Relaxed structures from a DFT study of atomic Rh adsorbed on Rh(211) precovered with 15.0 O per nm²

They can include metastable forms and reference structures, such as a clean host or a free molecule. Learned potentials proposed many of the starting structures, and made any amorphous part.

A slab (O16Rh73), relaxed in rev-vdW-DF2 with the first 36 atoms held:
89
Lattice="10.4379 0 0 -2.0876 10.227 0 0 0 22.5" pbc="T T F"
Rh 9.394 0.852 6
Rh 7.307 2.557 6
Rh 5.219 4.261 6
Rh 3.131 5.966 6
Rh 1.044 7.67 6
Rh -1.044 9.375 6
Rh 3.479 0 6.778
Rh 1.392 1.704 6.778
Rh -0.696 3.409 6.778
Rh 7.654 5.114 6.778
Rh 5.567 6.818 6.778
Rh 3.479 8.523 6.778
Rh 5.915 0.852 7.556
Rh 3.827 2.557 7.556
Rh 1.74 4.261 7.556
Rh -0.348 5.966 7.556
Rh 8.002 7.67 7.556
Rh 5.915 9.375 7.556
Rh 0 0 8.334
Rh 8.35 1.704 8.334
Rh 6.263 3.409 8.334
Rh 4.175 5.114 8.334
Rh 2.088 6.818 8.334
Rh 0 8.523 8.334
Rh 2.436 0.852 9.112
Rh 0.348 2.557 9.112
Rh 8.698 4.261 9.112
Rh 6.611 5.966 9.112
Rh 4.523 7.67 9.112
Rh 2.436 9.375 9.112
Rh 6.959 0 9.89
Rh 4.871 1.704 9.89
Rh 2.783 3.409 9.89
Rh 0.696 5.114 9.89
Rh -1.392 6.818 9.89
Rh 6.959 8.523 9.89
Rh 5.224 4.25 10.64
Rh 3.139 5.971 10.619
Rh 1.047 7.679 10.618
Rh -1.056 9.377 10.64
Rh 9.389 0.842 10.699
Rh 7.297 2.549 10.7
Rh 1.374 1.697 11.439
Rh 9.739 3.405 11.431
Rh 7.65 5.095 11.439
Rh 5.564 6.827 11.432
Rh 3.484 8.528 11.44
Rh 1.401 10.226 11.433
Rh 5.899 0.833 12.196
Rh 3.788 2.529 12.225
Rh 1.751 4.265 12.177
Rh -0.346 5.978 12.177
Rh 7.983 7.627 12.225
Rh 5.899 9.355 12.196
Rh 4.12 5.152 12.887
Rh 2.07 6.796 12.863
Rh 0.049 8.476 12.886
Rh 8.31 1.655 13.141
Rh 6.156 3.365 13.072
Rh 8.328 10.114 13.072
Rh 4.481 7.625 13.828
Rh 2.4 9.324 13.828
Rh 2.488 0.916 13.909
Rh 0.46 2.707 13.877
Rh 8.824 4.401 13.877
Rh 6.662 6.029 13.908
O 9.759 1.183 14.391
O 7.558 2.98 14.392
O 5.205 4.56 14.417
O -0.748 9.422 14.415
Rh 6.974 0.018 14.638
Rh 0.793 5.232 14.635
Rh 4.891 1.677 14.82
Rh 6.928 8.536 14.819
Rh 3.203 3.68 14.872
Rh -1.21 7.283 14.871
O 1.848 2.293 15.19
O 8.14 5.679 15.189
O 3.708 0.197 15.265
O -0.378 3.798 15.288
O 5.715 7.082 15.265
Rh 2.297 7.075 15.431
O 3.519 8.571 15.353
O 6.393 1.321 15.876
O 2.326 5.127 15.92
O 0.383 6.715 15.919
O 6.279 9.937 15.876
O 4.279 2.893 16.168
O 8.243 8.181 16.167

A slab (O16Rh73), relaxed in rev-vdW-DF2 with the first 36 atoms held:
89
Lattice="10.4379 0 0 -2.0876 10.227 0 0 0 22.5" pbc="T T F"
Rh 9.394 0.852 6
Rh 7.307 2.557 6
Rh 5.219 4.261 6
Rh 3.131 5.966 6
Rh 1.044 7.67 6
Rh -1.044 9.375 6
Rh 3.479 0 6.778
Rh 1.392 1.704 6.778
Rh -0.696 3.409 6.778
Rh 7.654 5.114 6.778
Rh 5.567 6.818 6.778
Rh 3.479 8.523 6.778
Rh 5.915 0.852 7.556
Rh 3.827 2.557 7.556
Rh 1.74 4.261 7.556
Rh -0.348 5.966 7.556
Rh 8.002 7.67 7.556
Rh 5.915 9.375 7.556
Rh 0 0 8.334
Rh 8.35 1.704 8.334
Rh 6.263 3.409 8.334
Rh 4.175 5.114 8.334
Rh 2.088 6.818 8.334
Rh 0 8.523 8.334
Rh 2.436 0.852 9.112
Rh 0.348 2.557 9.112
Rh 8.698 4.261 9.112
Rh 6.611 5.966 9.112
Rh 4.523 7.67 9.112
Rh 2.436 9.375 9.112
Rh 6.959 0 9.89
Rh 4.871 1.704 9.89
Rh 2.783 3.409 9.89
Rh 0.696 5.114 9.89
Rh -1.392 6.818 9.89
Rh 6.959 8.523 9.89
Rh 5.232 4.258 10.628
Rh 3.133 5.976 10.621
Rh 1.032 7.682 10.643
Rh 9.386 0.844 10.686
Rh 7.296 2.548 10.697
Rh -1.054 9.376 10.658
Rh 3.486 0 11.441
Rh 1.384 1.699 11.432
Rh 9.74 3.394 11.436
Rh 7.655 5.094 11.44
Rh 5.564 6.827 11.437
Rh 3.474 8.524 11.438
Rh 5.898 0.825 12.205
Rh 3.815 2.557 12.185
Rh 1.751 4.269 12.173
Rh -0.346 5.969 12.188
Rh 7.986 7.628 12.197
Rh 5.899 9.348 12.188
Rh 4.117 5.156 12.872
Rh 2.071 6.802 12.88
Rh 0.019 8.459 12.988
Rh 8.307 1.637 13.125
Rh 6.161 3.37 13.056
Rh 8.318 10.143 13.056
Rh 4.506 7.629 13.827
Rh 2.412 9.334 13.837
Rh 2.576 1.014 13.905
Rh 0.487 2.702 13.87
Rh 8.809 4.356 13.909
Rh 6.677 5.996 13.928
O -0.676 9.707 14.333
O 9.755 1.201 14.388
O 7.539 2.929 14.389
O 5.187 4.556 14.407
Rh 4.924 10.21 14.647
Rh 0.865 5.175 14.658
Rh -1.194 6.966 14.741
Rh 7.022 8.538 14.74
Rh 4.983 1.686 14.892
Rh 3.245 3.668 14.879
O 1.871 2.31 15.215
O 3.76 0.236 15.27
O -0.352 3.771 15.29
O 8.006 5.502 15.289
O 5.769 7.114 15.252
Rh 2.296 7.08 15.445
O 3.533 8.558 15.352
O 6.366 9.901 15.841
O 2.389 5.131 15.948
O 0.389 6.655 15.901
O 8.495 8.244 15.882
O 6.446 1.218 15.964
O 4.333 2.913 16.199

A slab (O16Rh73), relaxed in rev-vdW-DF2 with the first 36 atoms held:
89
Lattice="10.4379 0 0 -2.0876 10.227 0 0 0 22.5" pbc="T T F"
Rh 9.394 0.852 6
Rh 7.307 2.557 6
Rh 5.219 4.261 6
Rh 3.131 5.966 6
Rh 1.044 7.67 6
Rh -1.044 9.375 6
Rh 3.479 0 6.778
Rh 1.392 1.704 6.778
Rh -0.696 3.409 6.778
Rh 7.654 5.114 6.778
Rh 5.567 6.818 6.778
Rh 3.479 8.523 6.778
Rh 5.915 0.852 7.556
Rh 3.827 2.557 7.556
Rh 1.74 4.261 7.556
Rh -0.348 5.966 7.556
Rh 8.002 7.67 7.556
Rh 5.915 9.375 7.556
Rh 0 0 8.334
Rh 8.35 1.704 8.334
Rh 6.263 3.409 8.334
Rh 4.175 5.114 8.334
Rh 2.088 6.818 8.334
Rh 0 8.523 8.334
Rh 2.436 0.852 9.112
Rh 0.348 2.557 9.112
Rh 8.698 4.261 9.112
Rh 6.611 5.966 9.112
Rh 4.523 7.67 9.112
Rh 2.436 9.375 9.112
Rh 6.959 0 9.89
Rh 4.871 1.704 9.89
Rh 2.783 3.409 9.89
Rh 0.696 5.114 9.89
Rh -1.392 6.818 9.89
Rh 6.959 8.523 9.89
Rh 1.048 7.684 10.638
Rh -1.024 9.38 10.592
Rh 9.371 0.86 10.663
Rh 7.304 2.549 10.683
Rh 5.204 4.259 10.682
Rh 3.132 5.953 10.674
Rh 3.486 0.009 11.418
Rh 1.383 1.733 11.423
Rh 3.5 8.511 11.439
Rh 9.728 3.396 11.495
Rh 7.642 5.096 11.499
Rh 5.553 6.803 11.49
Rh -0.361 5.977 12.12
Rh 8.016 7.677 12.125
Rh 5.892 0.832 12.226
Rh 3.81 2.517 12.221
Rh 1.734 4.268 12.2
Rh 5.926 9.364 12.194
Rh -2.064 10.218 12.814
Rh 6.216 3.379 12.935
Rh 2.047 6.775 12.922
Rh -0.085 8.487 12.956
Rh 4.061 5.198 13.123
Rh 8.482 1.546 13.173
Rh 0.396 2.623 13.824
Rh 4.638 7.762 13.838
Rh 2.384 0.852 13.862
Rh 8.984 4.594 13.937
Rh 2.421 9.324 13.873
Rh 6.933 6.338 13.984
O 7.73 3.081 14.286
O 5.682 4.832 14.316
O 1.173 7.806 14.327
O -1.111 9.511 14.427
Rh 6.916 0.05 14.665
Rh 2.833 3.437 14.745
Rh 0.978 5.184 14.809
Rh 7.499 8.756 14.849
O 3.041 5.38 14.9
O 8.769 0.451 14.986
Rh 4.645 1.479 15.059
O 5.995 7.503 15.24
O 3.458 0.001 15.284
O 1.598 1.989 15.272
O -0.295 3.777 15.289
O 3.725 8.771 15.274
Rh 6.159 3.292 15.52
O 8.032 5.513 15.461
Rh -1.124 6.874 15.875
O 6.31 1.387 16.092
O 4.279 3.077 16.146
O 0.502 6.258 16.364
O 8.229 8.204 16.539

A slab (O16Rh73), relaxed in rev-vdW-DF2 with the first 36 atoms held:
89
Lattice="10.4379 0 0 -2.0876 10.227 0 0 0 22.5" pbc="T T F"
Rh 9.394 0.852 6
Rh 7.307 2.557 6
Rh 5.219 4.261 6
Rh 3.131 5.966 6
Rh 1.044 7.67 6
Rh -1.044 9.375 6
Rh 3.479 0 6.778
Rh 1.392 1.704 6.778
Rh -0.696 3.409 6.778
Rh 7.654 5.114 6.778
Rh 5.567 6.818 6.778
Rh 3.479 8.523 6.778
Rh 5.915 0.852 7.556
Rh 3.827 2.557 7.556
Rh 1.74 4.261 7.556
Rh -0.348 5.966 7.556
Rh 8.002 7.67 7.556
Rh 5.915 9.375 7.556
Rh 0 0 8.334
Rh 8.35 1.704 8.334
Rh 6.263 3.409 8.334
Rh 4.175 5.114 8.334
Rh 2.088 6.818 8.334
Rh 0 8.523 8.334
Rh 2.436 0.852 9.112
Rh 0.348 2.557 9.112
Rh 8.698 4.261 9.112
Rh 6.611 5.966 9.112
Rh 4.523 7.67 9.112
Rh 2.436 9.375 9.112
Rh 6.959 0 9.89
Rh 4.871 1.704 9.89
Rh 2.783 3.409 9.89
Rh 0.696 5.114 9.89
Rh -1.392 6.818 9.89
Rh 6.959 8.523 9.89
Rh 5.227 4.255 10.644
Rh 3.139 5.964 10.636
Rh 1.041 7.678 10.636
Rh -1.051 9.381 10.645
Rh 9.387 0.844 10.683
Rh 7.299 2.548 10.683
Rh 3.487 -0.001 11.441
Rh 1.381 1.703 11.433
Rh 9.734 3.4 11.438
Rh 7.656 5.102 11.434
Rh 5.564 6.824 11.441
Rh 3.476 8.518 11.438
Rh 5.893 0.828 12.195
Rh 3.808 2.548 12.19
Rh 1.747 4.269 12.18
Rh -0.342 5.974 12.18
Rh 7.998 7.649 12.191
Rh 5.895 9.348 12.194
Rh 4.108 5.134 12.942
Rh 2.072 6.799 12.889
Rh 0.033 8.461 12.943
Rh 6.19 3.361 13.041
Rh 8.317 10.147 13.042
Rh 8.299 1.64 13.113
Rh 4.5 7.64 13.833
Rh 2.41 9.347 13.833
Rh 2.516 0.986 13.917
Rh 0.453 2.702 13.889
Rh 8.819 4.393 13.889
Rh 6.725 6.07 13.918
O 5.396 4.643 14.339
O -0.705 9.627 14.338
O 9.731 1.191 14.382
O 7.57 2.954 14.381
Rh 6.975 0.02 14.645
Rh 0.795 5.234 14.672
Rh 4.935 1.752 14.804
Rh 3.03 3.649 14.821
Rh -1.206 7.104 14.82
Rh 6.994 8.595 14.803
O 3.757 0.263 15.254
O 1.773 2.21 15.26
O -0.38 3.795 15.294
O 8.072 5.587 15.262
O 5.769 7.143 15.254
O 3.52 8.572 15.352
Rh 2.303 7.082 15.456
O 6.394 1.316 15.898
O 2.324 5.131 15.95
O 0.388 6.713 15.949
O 6.274 9.937 15.897
O 4.32 3.054 16.035
O 8.394 8.255 16.031

A slab (O16Rh73), relaxed in rev-vdW-DF2 with the first 36 atoms held:
89
Lattice="10.4379 0 0 -2.0876 10.227 0 0 0 22.5" pbc="T T F"
Rh 9.394 0.852 6
Rh 7.307 2.557 6
Rh 5.219 4.261 6
Rh 3.131 5.966 6
Rh 1.044 7.67 6
Rh -1.044 9.375 6
Rh 3.479 0 6.778
Rh 1.392 1.704 6.778
Rh -0.696 3.409 6.778
Rh 7.654 5.114 6.778
Rh 5.567 6.818 6.778
Rh 3.479 8.523 6.778
Rh 5.915 0.852 7.556
Rh 3.827 2.557 7.556
Rh 1.74 4.261 7.556
Rh -0.348 5.966 7.556
Rh 8.002 7.67 7.556
Rh 5.915 9.375 7.556
Rh 0 0 8.334
Rh 8.35 1.704 8.334
Rh 6.263 3.409 8.334
Rh 4.175 5.114 8.334
Rh 2.088 6.818 8.334
Rh 0 8.523 8.334
Rh 2.436 0.852 9.112
Rh 0.348 2.557 9.112
Rh 8.698 4.261 9.112
Rh 6.611 5.966 9.112
Rh 4.523 7.67 9.112
Rh 2.436 9.375 9.112
Rh 6.959 0 9.89
Rh 4.871 1.704 9.89
Rh 2.783 3.409 9.89
Rh 0.696 5.114 9.89
Rh -1.392 6.818 9.89
Rh 6.959 8.523 9.89
Rh 9.404 0.827 10.644
Rh 7.32 2.562 10.613
Rh 5.246 4.254 10.639
Rh 3.132 5.954 10.682
Rh 1.043 7.654 10.657
Rh -1.032 9.36 10.671
Rh -0.679 3.402 11.442
Rh 7.642 5.113 11.438
Rh 5.548 6.835 11.435
Rh 3.476 0.001 11.466
Rh 1.387 1.691 11.47
Rh 3.458 8.513 11.459
Rh 5.938 0.858 12.159
Rh 3.838 2.557 12.18
Rh 1.727 4.248 12.187
Rh -0.398 5.922 12.17
Rh 7.988 7.636 12.224
Rh 5.911 9.372 12.191
Rh 8.423 1.652 12.891
Rh 4.216 5.082 12.924
Rh 6.307 3.299 12.984
Rh 0.063 8.355 12.985
Rh 8.278 10.219 12.954
Rh 2.205 6.72 13.144
Rh 4.486 7.869 13.797
Rh 2.541 1.172 13.95
Rh 0.343 2.601 13.864
Rh 8.697 4.348 13.941
Rh 6.553 6.03 13.932
Rh 2.573 9.771 13.979
O -0.656 9.737 14.203
O 1.494 8.147 14.306
O 7.596 2.572 14.414
O 5.407 4.383 14.401
Rh 2.768 3.739 14.565
Rh 0.666 5.215 14.708
Rh -1.402 6.971 14.787
Rh 6.748 8.597 14.77
Rh 7.016 0.607 14.945
O 2.533 5.728 14.915
Rh 4.777 2.173 15.168
O 3.935 9.157 15.228
O -0.45 3.744 15.298
O 7.851 5.491 15.309
O 5.565 7.105 15.251
O 3.747 0.568 15.388
O 1.1 1.652 15.45
Rh 0.04 0.046 15.579
O 0.107 6.63 15.836
O 8.269 8.343 16.012
O 6.469 10.165 16.053
O 3.607 3.289 16.182
O 6.167 1.592 16.313

A slab (O16Rh72), relaxed in rev-vdW-DF2 with the first 36 atoms held:
88
Lattice="10.4379 0 0 -2.0876 10.227 0 0 0 22.5" pbc="T T F"
Rh 9.394 0.852 6
Rh 7.307 2.557 6
Rh 5.219 4.261 6
Rh 3.131 5.966 6
Rh 1.044 7.67 6
Rh -1.044 9.375 6
Rh 3.479 0 6.778
Rh 1.392 1.704 6.778
Rh -0.696 3.409 6.778
Rh 7.654 5.114 6.778
Rh 5.567 6.818 6.778
Rh 3.479 8.523 6.778
Rh 5.915 0.852 7.556
Rh 3.827 2.557 7.556
Rh 1.74 4.261 7.556
Rh -0.348 5.966 7.556
Rh 8.002 7.67 7.556
Rh 5.915 9.375 7.556
Rh 0 0 8.334
Rh 8.35 1.704 8.334
Rh 6.263 3.409 8.334
Rh 4.175 5.114 8.334
Rh 2.088 6.818 8.334
Rh 0 8.523 8.334
Rh 2.436 0.852 9.112
Rh 0.348 2.557 9.112
Rh 8.698 4.261 9.112
Rh 6.611 5.966 9.112
Rh 4.523 7.67 9.112
Rh 2.436 9.375 9.112
Rh 6.959 0 9.89
Rh 4.871 1.704 9.89
Rh 2.783 3.409 9.89
Rh 0.696 5.114 9.89
Rh -1.392 6.818 9.89
Rh 6.959 8.523 9.89
Rh 5.234 4.252 10.631
Rh 3.142 5.977 10.615
Rh 1.03 7.688 10.63
Rh 9.383 0.844 10.694
Rh 7.296 2.542 10.705
Rh -1.06 9.375 10.66
Rh 1.381 1.697 11.429
Rh -0.687 3.403 11.436
Rh 7.656 5.093 11.43
Rh 5.562 6.817 11.417
Rh 3.47 8.515 11.441
Rh 1.391 10.219 11.429
Rh 5.895 0.824 12.206
Rh 3.813 2.547 12.191
Rh 1.756 4.286 12.166
Rh -0.342 5.976 12.188
Rh 7.977 7.627 12.202
Rh 5.9 9.351 12.191
Rh 4.114 5.149 12.874
Rh 2.072 6.81 12.902
Rh 0.011 8.457 12.983
Rh 8.314 1.648 13.11
Rh 6.186 3.344 13.088
Rh 8.301 10.165 13.075
Rh 4.495 7.627 13.804
Rh 2.422 9.307 13.819
Rh 2.566 0.975 13.885
Rh 0.549 2.752 13.892
Rh 8.829 4.392 13.882
Rh 6.642 5.988 13.896
O -0.702 9.678 14.337
O 9.769 1.268 14.39
O 7.594 2.931 14.411
O 5.17 4.52 14.407
Rh 4.899 10.163 14.735
Rh 1.102 5.419 14.797
Rh -1.201 6.924 14.764
Rh 7.012 8.52 14.751
Rh 4.962 1.634 14.886
Rh 3.239 3.625 14.865
O 1.879 2.269 15.232
O -0.194 3.999 15.2
O 5.747 7.096 15.236
O 3.644 8.679 15.218
O 3.738 0.178 15.26
O 7.988 5.507 15.264
O 0.377 6.854 15.797
O 2.588 5.128 15.88
O 8.471 8.22 15.909
O 6.398 9.9 15.857
O 6.442 1.253 15.974
O 4.318 2.854 16.203
